LaBiAl2O6 (space group R3), +2% biaxial strain in the (0001) plane; LDA; volume: 11.0 Å³ per atom
B$_{6}$TaTi$_{2}$ (space group P6/mmm, no. 191); MS2; volume: 8.7 Å³ per atom